{"formula": "gas-phase reaction Pt(CH2CHCH2)2 → Pt + CH2CHCH2CH2CHCH2", "xc": "rev-vdW-DF2//PBE0-D3(BJ)", "remark": "not checked against measurements; spin-orbit coupling is treated only roughly; a ground state's spin is unsure", "Δ_rH(298 K) [kJ/mol]": 391.4}
{"formula": "AlCl(SH)⁻ + Cl dissociation channel of isolated AlCl2(SH)⁻", "xc": "ωB97M-V//ωB97X-D3(BJ)", "remark": "not checked against measurements", "dissociation energy D_0 [eV]": 3.84}
{"formula": "interstitial H near the interface of SiO2 on Si(110)", "case": "2.2 Å into the Si from interface 1, bonded to 2 Si at charge +1, bonded to 1 Si at charge -1", "xc": "HISS", "remark": "one site in one model; a metastable level in HSE06; the same calculation in HSE06 missed its lab check", "Fermi energy relative to the Si VBM at which charge states 0 and -1 are equally stable [eV]": 0.93}
{"formula": "wurtzite BeO", "sg": "P63mc", "case": "B on Be's site, charge +1, atom: O with 1 B at 1.51 Å and 3 Be at 1.73 Å, 1.5 Å from the defect", "xc": "r²SCAN ΔSCF", "remark": "such values missed their lab check", "O 1s core-level shift (CLS) referenced to the ideal bulk crystal [eV]": 1.54, "initial-state contribution to the O 1s core-level shift relative to the perfect crystal [eV]": 1.66, "screening contribution to the O 1s binding-energy shift with respect to the pristine crystal [eV]": -0.12}
{"formula": "4H-silicon carbide", "case": "Al-on-Si substitution paired with a C vacancy, 4H polytype, charge 0, spin 1/2, on the hexagonal site of C and the quasi-cubic site of Si, about Cs symmetry, nucleus: Si with 4 C at 1.88 to 1.89 Å, 3.04 Å from the atom with the most spin, mean of 2 alike", "xc": "hybrid DFT (HSE06)", "remark": "the isotropic part lacks core polarization", "smallest-magnitude principal value of the ²⁹Si hyperfine tensor [MHz]": -19.6, "intermediate-magnitude principal value of the ²⁹Si hyperfine tensor [MHz]": -20.1, "largest-magnitude principal value of the ²⁹Si hyperfine tensor [MHz]": -25.6}
{"formula": "NH2/NH-terminated amorphous Si3N4 (4.3 NH2/nm², 4.3 NH/nm²)", "case": "reaction N-H* + Hf(MeCp)2Me2 → N-Hf(MeCp)2Me* + CH4 (Hf(MeCp)2Me2 = dimethylbis(methylcyclopentadienyl)hafnium) at a full inhibitor layer of acetylacetone (enol) (bound by Hacac + NH2* → C5H7O2* + NH3; 3.4 per nm²), less one molecule per cell,, 1.16 nm² supercell", "xc": "r²SCAN+rVV10", "remark": "one patch of a glass that a learned potential made; the slab has a lower form", "Bader charge of the reacting N atom at the transition state [e]": -1.71, "Bader charge of the reacting H atom at the transition state [e]": 0.34, "Bader charge of the reacting Hf atom at the transition state [e]": 2.17, "Bader charge of the reacting C atom at the transition state [e]": -0.43}
{"formula": "gas-phase reaction La(OH)3 → La(OH)2 + OH", "xc": "a collision-limit estimate on r²SCAN-D4//PBE0-D3(BJ)", "remark": "not checked against measurements", "upper-bound log10 k(p→∞) at 200 °C, with k in s⁻¹": -37.0, "upper-bound log10 k(p→∞) at 300 °C, with k in s⁻¹": -27.5, "upper-bound log10 k(p→∞) at 400 °C, with k in s⁻¹": -20.9}
{"formula": "gas-phase DEA pathway of GeO(OH) with GeO⁻ as the ionic fragment and OH as the neutral fragment", "xc": "B2GP-PLYP-D3(BJ)//ωB97X-D3(BJ)", "remark": "not checked against measurements", "0 K thermochemical limit for the reaction [eV]": 1.19}
{"formula": "amorphous 10:1:1 indium-gallium-zinc oxide", "case": "In atom (bonded to 6 O; 3.62 Å from the defect) at interstitial H (charge -1; as a hydroxyl; nearest metals In at 2.6 Å, Ga at 2.7 Å, In at 2.7 Å, In at 3.1 Å and Zn at 3.2 Å)", "xc": "LAK on r²SCAN geometries", "remark": "such values missed their lab check, which had only other elements; a learned potential made the glass; metals trap two of the electrons, and in HSE06 such forms are almost never as stable as charge +1; includes a lasting rearrangement of the glass", "C_Q(¹¹⁵In) [MHz]": -98}
{"formula": "cyclo[CH(CH2CH3)CH2CH2CH2CH2]* + * → cyclo[C(CH2CH3)CH2CH2CH2CH2]* + H* on NiAl(110) (Al/Ni-terminated)", "xc": "rev-vdW-DF2", "remark": "the barrier may be too low, as DFT didn't follow the whole path", "C–H distance in the transition state, breaking bond [Å]": 2.35, "ν_imag of the transition state (magnitude, slab frozen) [cm-1]": 43, "q_Bader(ads) at the TS [e]": -0.26, "E_ZPE(TS) − E_ZPE(IS) [eV]": -0.26}
{"formula": "gaseous Si(O)H(OH)", "case": "name: hydrido(hydroxo)oxosilicon", "xc": "binary-encounter-Bethe (BEB) theory on Hartree-Fock orbitals with an ωB97M-V threshold", "remark": "not checked against measurements", "total electron impact ionisation cross-section at 12 eV [Å²]": 0.157, "total electron impact ionisation cross-section at 15 eV [Å²]": 0.671, "total electron impact ionisation cross-section at 20 eV [Å²]": 1.88, "total electron impact ionisation cross-section at 30 eV [Å²]": 3.88, "total electron impact ionisation cross-section at 50 eV [Å²]": 5.71, "total electron impact ionisation cross-section at 70 eV [Å²]": 6.27}
{"formula": "gaseous Mn(OH)2", "case": "name: dihydroxomanganese", "xc": "r²SCAN-D4//ωB97X-D3(BJ)", "remark": "not checked against measurements", "vertical IP [eV]": 9.35, "adiabatic ionization energy [eV]": 8.80, "vertical electron affinity (VEA) [eV]": 0.55, "adiabatic electron affinity [eV]": 0.70, "anion vertical detachment energy [eV]": 0.81}
{"formula": "SiF4(ads) on CoSi2(110) with Co/Si termination", "xc": "optB88-vdW//rev-vdW-DF2", "remark": "the same calculation in rev-vdW-DF2 missed its lab check", "adsorbate binding energy (negative = attractive) [eV]": -0.29, "ΔE_f (vs. HF(g), SiH4(g), H2(g)) [eV]": -5.65}
{"formula": "zinc-blende ZnSe", "sg": "#216", "case": "Ti at an interstitial site, chemical potentials referenced to the elemental phases", "xc": "hybrid DFT (HSE06)", "remark": "a lower state may be missing; a hybrid suits this metal reservoir poorly; not checked against measurements", "formation energy ΔE_f with the Fermi level at the center of the bandgap [eV]": 0.71, "favored charge state for the Fermi level at the gap center [e]": 2, "formation energy at the VBM for charge state +3 [eV]": -1.85, "formation energy at the VBM for charge state +2 [eV]": -1.71, "formation energy at the VBM for charge state +1 [eV]": -0.13}
{"formula": "diamond cubic silicon", "sg": "#227", "case": "Hf at an interstitial site, charge 0, spin 1, about C3v symmetry, nucleus: Si with 4 Si at 2.33 to 2.48 Å and 1 Hf at 2.82 Å, 2.82 Å from the atom with the most spin, mean of 3 alike", "xc": "hybrid DFT (HSE06)", "remark": "the ground state is unsure; sensitive to the k-mesh", "net spin within the atom's Voronoi cell [electrons]": 0.072, "l = 1 component of the spin population in the atom's PAW sphere [electrons]": 0.012, "d contribution to the site's PAW-sphere spin magnetisation [electrons]": 0.003}
{"formula": "elementary step Rh(C2H5)F5* + * → RhF5* + C2H5* on Rh(111)", "xc": "rev-vdW-DF2", "remark": "a much lower path may exist", "Rh–C distance in the transition state, breaking bond [Å]": 2.50, "ν_imag of the transition state (magnitude, slab frozen) [cm-1]": 73, "q_Bader(ads) at the TS [e]": -1.25, "E_ZPE(TS) − E_ZPE(IS) [eV]": -0.10}
{"formula": "the reaction CH3CHCHC* → CH2CHCHC* + H* on Ir(211)", "xc": "optB88-vdW//rev-vdW-DF2", "remark": "the same calculation in rev-vdW-DF2 missed its lab check", "transition-state energy relative to the adsorbed reactant [eV]": 0.58}
{"formula": "gaseous AlH2(AsH3)", "case": "name: (arsine)dihydridoaluminium", "xc": "ωB97X-D3(BJ)", "q_Hirshfeld(Al) [e]": 0.10, "partial charge (Hirshfeld) per terminal H on the central Al [e]": -0.17, "Hirshfeld charge on the arsine ligand [e]": 0.25, "Hirshfeld N_α − N_β for the Al atom": 0.77, "Hirshfeld N_α − N_β for each terminal H on the central Al": 0.05, "Hirshfeld spin population on the arsine ligand": 0.13}
{"formula": "an extra Ru atom in amorphous HfSiO4", "case": "charge +2, Fermi level at mid-gap, mean over cells' lowest sites", "xc": "DD-PBE0 on r²SCAN geometries", "remark": "not checked against measurements; a learned potential made the glass", "solution energy relative to a free Ru atom [eV]": -3.27}
{"formula": "α-cristobalite SiO2(101) slab bearing 4.9 single silanols (≡Si-OH) per square nanometer of surface", "case": "band of the O-C stretch of CH3 bonded to O (mixed with the skeletal bend at Hf bonded to five O; the 3rd highest in wavenumber of 3 such; one mode per cell) at the reacting site after the step O-H* + Hf(OMe)4 → O-Hf(OMe)3* + MeOH, cell area 1.6 nm²", "xc": "rev-vdW-DF2", "remark": "such values missed their lab check in r2SCAN+rVV10; the product may have lower forms", "harmonic vibrational wavenumber ν̃ [cm-1]": 1032}
{"formula": "the gas-phase dissociation SiO2 → SiO + O", "xc": "PBE0-D3(BJ)//ωB97X-D3(BJ)", "remark": "not checked against measurements", "BDE at 0 K [eV]": 4.29}
{"formula": "gaseous TiEt2", "xc": "PBE0-D3(BJ)", "molecular dipole [D]": 0.98, "HOMO level [eV]": -4.30, "computed HOMO–LUMO gap [eV]": 3.29, "ZPE [kJ/mol]": 327.2, "standard-state entropy at 298 K [J/(mol K)]": 381, "harmonic wavenumber of the strongest infrared band [cm-1]": 537}
{"formula": "amorphous TiO2 surface bearing 4.1 OH groups per nm²", "case": "MoCl5 adsorbed on a full inhibitor layer of 3-hexyne (bound by hexyne + H* → C6H11*; 2.7 per nm²), less one molecule per cell,, 1.46 nm² surface unit cell, gas-phase pressure of 10 Pa", "xc": "transition-state theory on r²SCAN+rVV10", "remark": "not checked against measurements; one patch of a glass that a learned potential made; with estimated vibrations", "log10 of the equilibrium site occupancy (fraction of sites) by the intact molecule at 400 °C, neglecting reactions": -2.2}
{"formula": "non-crystalline Al2O3 with 7.2 F atoms per square nanometre", "case": "reaction Al* + 3 F* + 2 Hhfac(g) → Al vacancy + AlF(hfac)2(g) + 2 HF(g) at a top Al atom (originally bonded to 2 O and 2 F), 1.11 nm² surface cell", "xc": "ωB97M-V//r²SCAN+rVV10", "remark": "r2SCAN+rVV10 missed its lab check on which materials etch; one patch of a glass that a learned potential made; the surface is metastable, as it has a lower form", "overall reaction energy per removed atom [eV]": 2.08}